Calculated properties

an orthorhombic (Pca2_1) ZrO2(111) ferroelectric capacitor with Ru(0001) electrodes at zero bias (6 cation planes thick, hcp Ru strained to fit the film, abrupt single-domain model, polarization counted from cubic fluorite, with 1 O added for each outermost cation at its top interface, polarized away from the top interface) was studied in r2SCAN+rVV10 (remark: not checked against measurements), where its zero-field P_z of the mid-film structure (cubic fluorite reference) equals 23.2 μC cm⁻², its electric displacement D at the film center equals 21.3 μC cm⁻², its mid-film ε_⊥ (vs. bulk clamped to the film's in-plane lattice) equals 0.2 % and its bulk ⟨Δz⟩ (mean out-of-plane polar cation–anion offset) equals 0.17 angstrom.
F on O's site in amorphous In-Ga-Zn oxide (In:Ga:Zn = 5:1:3) was studied in r2SCAN meta-GGA (remark: a learned potential made the glass; not checked against measurements; the sites that gave a value needn't be typical; some of the neutral vacancies are shallow in r2SCAN, and may ionise in a larger cell), where its standard deviation over sites of the Fermi level, counted upwards from the conduction band minimum, at which the ion takes two electrons and parts into a neutral O vacancy and a distant ion (charge +1) equals 0.26 eV.
RuF4 on RuAl(100) with Al termination and an C precoverage of 7.4 per nm² (supercell area of 1.07 nm²) was studied in r2SCAN+rVV10//rev-vdW-DF2 (remark: the same calculation in rev-vdW-DF2 missed its lab check on clean surfaces; the surface itself rearranges; the layer rearranges into a lower form than its reference; the search may have missed a lower arrangement of the layer), where its binding energy to the surface (negative if bound) equals -8.27 eV and its ΔE_ads relative to the clean surface (positive = weaker adsorption) equals 0.23 eV.
Within r2SCAN meta-GGA, Au on Si's site next to interstitial Fe in diamond cubic Si [Fd-3m] (in its lowest form at each charge) (remark: the spin is unsure) is found to have a V_rel (q = +1, E_F = VBM) of 5.9 Å^3, a relaxation volume of the defect with charge +1, electron chemical potential at the CBM of 3.1 Å^3, a min. slope of formation energy vs. (001) biaxial tensile strain across orientational variants of the defect, q = +1, E_F = VBM of -67 meV/%, a maximum dE_f/dε over defect orientations for biaxial tensile strain in the (001) plane, q = +1, E_F at the VBM of -2 meV/%, a rate of change of the formation energy with uniaxial-stress tensile strain along [110], q = +1, Fermi energy at the valence band edge, lowest value over orientations of -66 meV/% and a maximum strain derivative of the defect formation energy over orientations, uniaxial tension along [110], charge state +1, Fermi level at the VBM of 39 meV/%.
Within r2SCAN+rVV10, a free-standing (101) film of 6 cation layers cut from rutile (P42/mnm) TiO2 (2×1 cell, with 1 × (3 O replaced by 2 N) on each face per 50 Å² cell) (remark: not checked against measurements) is found to have an average bond distance in metal layer 1 counting inward from the surface (mean of top and bottom) of 1.880 angstrom, an average bond distance in metal layer 2 counting inward from the surface (mean of top and bottom) of 1.931 angstrom and an average bond distance in metal layer 3 counting inward from the surface (mean of top and bottom) of 1.940 angstrom.
Within r2SCAN meta-GGA, the Mn impurity in a Σ13 [-111](431) symmetric tilt boundary of BCC Mo (substitutional solute on the Mo site, 0.99 atoms nm⁻²) is found to have a min. Mn-Mo interatomic distance, d_min of 2.44 angstrom, a Mn solute Bader net charge of -0.07 e and an expansion normal to the boundary relative to the clean boundary of -0.04 angstrom.
The bound C–vacancy pair, with the vacancy on the Si site, in TaSi2 (tantalum disilicide) [P6222] was studied in PBEsol on rescaled r2SCAN geometries (remark: not checked against measurements), where its common logarithm of the vacancy content per matrix atom that puts half of the C in C–vacancy complexes at 100 °C equals -32.4, its common logarithm of the vacancy content per matrix atom that puts half of the C in C–vacancy complexes at 400 °C equals -18.7 and its common logarithm of the vacancy content per matrix atom that puts half of the C in C–vacancy complexes at 800 °C equals -12.3.
the gas-phase dissociative ionization e⁻ + TiPh(OMe)3 → Ti(OMe)3 + Ph⁺ + 2 e⁻ was studied in r2SCAN-D4//ωB97X-D3(BJ) (remark: not checked against measurements), where its E_th (thermochemical, 0 K) equals 11.09 eV.
An O atom (neighbours Ga at 1.84 Å (which has 4 O), Ga at 1.88 Å (5 O), Ga at 1.89 Å (4 O)) in non-crystalline Ga2O3 (defect-free, melt-quenched sample 5, broadened by 1 eV, energy scale aligned to the experimental peak of ZnO) was studied in r2SCAN with half a core hole (remark: such values missed their lab check; a learned potential made the glass), where its rising-edge energy at 0.25 Mb in the O K-edge absorption spectrum equals 533.66 eV, its center of gravity of the O K-edge absorption from 528 to 548 eV equals 539.28 eV, its location of the 1st of 3 maxima in the O K-edge absorption cross-section equals 535.8 eV, its photon energy of O K-edge absorption peak 2 of 3 equals 538.5 eV and its photon energy at the 3rd of 3 O K-edge absorption maxima equals 544.3 eV.
Within HSE06 on r2SCAN geometries, an O atom (bonded to 2 Ga; to 2 Ga and 1 Zn without the defect; 1.55 Å from the defect) at interstitial H (charge -1; as a hydroxyl; nearest metals Ga at 2.3 Å, Ga at 2.4 Å, Ga at 2.4 Å, Zn at 2.7 Å and Ga at 3.1 Å) in Ga-Zn-O in the amorphous phase (Ga:Zn at. ratio 5:1) (remark: such values missed their lab check; a learned potential made the glass; metals trap two of the electrons; includes a lasting rearrangement of the glass) is found to have a ¹⁷O quadrupole coupling constant (C_Q) of 4.30 MHz.
Y on Al's site next to Zr on Al's site in alpha-Al2O3 [R-3c] (charge 0, spin 1/2, about C3 symmetry, nucleus: O with 3 Al at 1.83 to 1.98 Å and 1 Zr at 2.05 Å, 2.05 Å from the atom with the most spin, mean of 3 alike) was studied in DD-PBE0 on HSE06 geometries (remark: the sign means little, as η is near 1), where its electric quadrupole interaction constant eQV_zz/h of O-17 equals 2.65 MHz.
Within HSE06 ΔSCF on r2SCAN+rVV10 geometries, a Cl atom (bonded to Ti; Cl-Ti 2.19 Å) of intact adsorbed TiCl4 on HfO2(001) (monoclinic, fluorinated, bridging F: 7.6 nm⁻²) (surface coverage 0.95 nm⁻²) (remark: not checked against measurements; one of several forms of this termination; the surface is metastable, as it has a lower form) is found to have a Cl 2p3/2 binding energy shift relative to Cl bonded to Ti in gas-phase TiCl4 of -1.61 eV.
the (3 1 0) boundary between antiphase domains offset by 1/2[1 -1 1] in CsCl-structure OsAl was studied in DFT (PBEsol) (remark: not checked against measurements), where its antiphase boundary energy equals 0.331 J m-2.
The etch step (*O)3Si(OH) + HF(g) + HF(g) → (*O)2SiF(OH) + *OH + HF(g) (HF breaking the Si-O back bond, with a second HF as the proton's relay) on trimethylsilylated amorphous SiO2 (2.1 OSi(CH3)3 nm⁻², 2.1 OH nm⁻²) (at the silicon atom originally bound to oxygen at 1.60, 1.61, 1.62 and 1.65 Å, with the 1.60 Å bond being cleaved, 1.45 nm² slab model) was studied in transition-state theory on HSE06-D3(BJ)//r2SCAN+rVV10 with a CCSD(T) cluster correction (remark: r2SCAN+rVV10 missed its lab check on barriers; a higher saddle may lie on the way; one patch of a glass that a learned potential made; one site of one small amorphous model), where its log₁₀[k(25 °C)/s⁻¹] for reaction from the adsorbed complex equals -16.0, its log₁₀[k(250 °C)/s⁻¹] for reaction from the adsorbed complex equals -4.5 and its log₁₀[k(600 °C)/s⁻¹] for reaction from the adsorbed complex equals 1.6.
Fe_Si at the C-core 90° Shockley partial in the basal plane of SiC (silicon carbide) [P63mc] (4H polytype, Burgers vector 1/3⟨1-100⟩, line along ⟨11-20⟩, glide plane (0001), core structure: glide set, with the double-period reconstruction, one defect per 12.3 Å of line) was studied in r2SCAN meta-GGA, where its nearest-neighbor distance of Fe at the dislocation core, charge state 0 equals 1.92 angstrom, its Löwdin charge on Fe at the dislocation core in charge state 0 equals 1.30 e, its m_Hirshfeld(Fe) at the dislocation core, q = 0 equals 3.22 μ_B, its distance from the dislocation core center to the most stable site, q = 0 equals 0.7 angstrom and its excess Voronoi volume of its most stable site in the clean dislocation core, for charge state 0 equals 5.9 %.
A Zn atom (neighbours O at 1.96, 2.04 and 2.35 Å; H at 1.60 Å; nearest metal Ga at 2.64 Å; 1.6 Å from the defect) at an O vacancy with one H 2.2 Å away (charge -1; as H on metal; the missing O was bonded to 1 Ga and 3 Zn; the metals nearest to the vacant site are Ga at 1.5 Å, Zn at 1.7 Å, Zn at 1.8 Å, Zn at 2.0 Å and Ga at 3.3 Å) in Ga-Zn-O in the amorphous phase (Ga:Zn at. ratio 1:1) was studied in LAK on r2SCAN geometries (remark: such values missed their lab check; a learned potential made the glass; metals trap two of the electrons), where its zinc-67 quadrupolar coupling C_Q equals -27.9 MHz and its electric field gradient asymmetry parameter equals 0.71.
the reaction Ir(C2H4)2(acac)* → Ir(C2H4)(acac)* + C2H4* on Ir(211) precovered with 7.7 O per nm² (1.82 nm² cell, acac: acetylacetonate) was studied in optB88-vdW//rev-vdW-DF2 (remark: the same calculation in rev-vdW-DF2 missed its lab check on clean surfaces' barriers; DFT didn't follow the whole path; the clean surface's value is doubtful; it binds differently on the clean surface), where its coverage-induced shift of the transition-state energy from its clean-surface value, both relative to the gas phase equals 1.44 eV.
the reaction Hf(N(CH3)2)3(NH)* → Hf(N(CH3)2)2(NH)* + N(CH3)2* on Hf/N-terminated HfN(100) was studied in rev-vdW-DF2 (remark: this method puts whole depositions too far uphill), where its reaction energy with each species adsorbed separately equals 0.49 eV.
polar Pca2₁ ZrO2 containing Eu on 12.5% of cation sites together with compensating O-site vacancies on 3.12% of O sites (fully relaxed, one Zr28Eu4O62 special quasirandom structure (SQS), single-domain, x_1 along the long axis and x_3 along P, with P referenced to fluorite) was studied in r2SCAN+rVV10 (remark: a more distorted form of the stress-free polar phase is lower), where its clamped-ion elastic constant C33 equals 411 GPa.
Within PBEsol on HSE06 geometries, La substituting for Zr next to an O-site vacancy (LaZr–VO) in monoclinic zirconium oxide (charge -2, spin 1/2, on the O site with 3 Zr at a mean 2.09 Å, about C1 symmetry, nucleus: Zr with 6 O at 2.16 to 2.46 Å, with the most spin) (remark: hardly checked against measurements for such a metal; the orbital term is left out, and may be large; the isotropic part lacks core polarization) is found to have a ⁹¹Zr anisotropic hyperfine coupling constant b (A∥ = a + 2b) of 11.0 MHz.
Within DFT (PBEsol), rock-salt MgO with 1 Nb for Mg and 3 Li for Mg in 16 formula units (lowest arrangement found, stress-free, space group Fmm2) (remark: not checked against measurements) is found to have a softest optical mode frequency at Γ (32 atoms per cell, LO-TO splitting not included) of 164 cm-1 and a maximum optical phonon frequency at Γ (32-atom cell, LO–TO splitting neglected) of 714 cm-1.
Within PBEsol ΔSCF on HSE06 geometries, an O atom (bonded to 2 Si at 1.61 to 1.70 Å with an angle of 160°; 1.7 Å from the defect's centre; at the Si/SiO2 interface at the channel's lower face) at a Si dangling bond (backed by two Si and one O) (charge -1; 0.1 Å into the Si from the Si/SiO2 interface at the channel's lower face) in a stack of Hf0.5Zr0.5O2/SiO2/Si(001) (remark: atoms' shifts narrowly missed their lab check; one small model of the interface) is found to have a XPS binding-energy shift of O 1s from the same atom's defect-free value of -0.91 eV, an initial-state contribution to the O 1s core-level shift relative to the same atom without the defect of -0.68 eV and a final-state component of the O 1s CLS vs. the same atom in the defect-free cell of -0.23 eV.
Within RPBE + harmonic transition-state theory on rescaled r2SCAN geometries and vibrations, I migration by the interstitial mechanism in IrO2 [P42/mnm] (in the slowest direction, within the (001) plane) (remark: not checked against measurements; the small cell strains the interstitial, raising its energy; in at least one functional the barrier is too small to resolve; most of the impurity would be trapped at vacancies, so a measured diffusivity would be lower; reaching this path from the most stable site may cost more) is found to have a common logarithm of the diffusion constant in m² s⁻¹ at 100 °C of -27.1, a common logarithm of the diffusion constant in m² s⁻¹ at 400 °C of -17.9, a common logarithm of the diffusion constant in m² s⁻¹ at 800 °C of -13.7, an Arrhenius activation energy E_a of diffusion at 400 °C of 1.53 eV and a log10 of the diffusion pre-exponential factor D_0 (m²/s) at 400 °C of -6.5.
an added Rh atom in a-Si4O5N2 (cell average, taking the minimum-energy configuration from each cell) was studied in r2SCAN meta-GGA (remark: not checked against measurements; a learned potential made the glass), where its transition level ε(2+/1+) measured from the VBM equals 0.03 eV, its transition level ε(1+/0) measured from the VBM equals 1.33 eV and its acceptor ionization energy (0/1-) equals 2.70 eV.
Within rev-vdW-DF2, a single Co adatom on β-Si3N4(0001) with 6.0 Si-H and 6.0 NH per nm² (any adsorbate–surface reaction included) (remark: the same calculation in r2SCAN+rVV10 missed its lab check; it reacts with the surface, and a lower structure may well be missing) is found to have a single-atom adsorption strength relative to the gas-phase atom (higher = more strongly bound) of 2.11 eV.
Within r2SCAN meta-GGA, gallium and phosphorus co-doped Hf0.5Zr0.5O2, monoclinic P21/c polymorph, 6.25% and 6.25% of cation sites respectively (σ = 0, single SQS configuration, Hf14Zr14Ga2P2O64) (remark: not checked against measurements) is found to have a smallest pseudocubic lattice constant of 5.100 angstrom, an intermediate pseudocubic lattice parameter of 5.158 angstrom and a longest pseudocubic lattice constant of 5.364 angstrom.
the reaction Al(CH3)3* → Al(CH3)2* + CH3* on Al/Sc-terminated Al3Sc(111) precovered with 5.2 I per nm² (1.16 nm² cell) was studied in harmonic transition-state theory on RPBE//rev-vdW-DF2 (remark: the layer rearranges into a higher form than its reference, and a lower one may exist; the reactant is unbound in this method, so this means little), where its log₁₀ of the forward rate constant k_f (s⁻¹) at 200 °C equals -1.1, its log₁₀ of the forward rate constant k_f (s⁻¹) at 300 °C equals 1.0 and its log₁₀ of the forward rate constant k_f (s⁻¹) at 400 °C equals 2.5.
Within HISS, an O vacancy with added 2 H near the interface of amorphous SiO2 on amorphous InGaZnO4 (2.2 Å into the amorphous InGaZnO4 from interface 2) (remark: one site in one model; the defect moves or rebonds away from this site; an unsure charge correction; a lower structure may be missing; the passivant doesn't stay bonded at the defect; a nearby site is lower; a lower state of another sort isn't counted; includes a wider rearrangement of the stack; not checked against measurements) is found to have a passivation energy gain relative to 2 free H atoms (positive = bound), for the Fermi level at E_V in a-InGaZnO4 of 11.96 eV and an E_b relative to 2 free H atoms (positive if bound), E_F at midgap of a-InGaZnO4 of 8.41 eV.
an added K atom in a-SnO2 (q = +1, mean over supercells) was studied in r2SCAN meta-GGA (remark: not checked against measurements; a learned potential made the glass), where its energy barrier to migrate 10 Å from the most stable site equals 3.88 eV.
Within r2SCAN meta-GGA, Ni in fcc Cu at the Σ = 11 symmetric tilt boundary, GB plane (332), rotation axis [1-10] (Cu substitutional site, 3.3 Å off the boundary plane, 1 solute/1.20 nm²) (remark: this method missed its lab check) is found to have an E_seg relative to a substitutional site in bulk Cu (negative if bound) of 0.02 eV.
the Ge-Ge bond of the germanium cluster model GeH(OH)2-GeH3 undergoing oxidation by H2O2 plus HCl in aqueous solution (microsolvated by 3 additional waters, 1 M etchant with its components preassociated, oxidation via a stepwise route) was studied in B3LYP-D4/C-PCM (remark: this method missed its lab check; B3LYP-D4 and ωB97M-V disagree, so the saddle may be misplaced; ωB97M-V's barriers for Ge and SiGe are far above those from measured etch rates), where its Gibbs energy change at 25 °C on going from the structure at the foot of the ωB97M-V barrier to the one at its top equals 105.0 kJ/mol.
Within DFT (PBEsol), N-doped Pca2₁ ZrO2 with N substituting on 3.12% of the anion sublattice and compensating O vacancies on 1.56% of O sites ((001) film strained +2% biaxially, Zr32O61N2 model cell, O migrating across the cation planes during uniform switching via Pbcm) (remark: not checked against measurements) is found to have an energy barrier to polarisation reversal, ΔE_b of 154.8 meV per formula unit, a relative energy of the reversed state (initial state = 0, dopants not redistributed) of 15.6 meV per formula unit and a spontaneous polarization P_s (half the switched charge along c) of 68.7 μC cm⁻².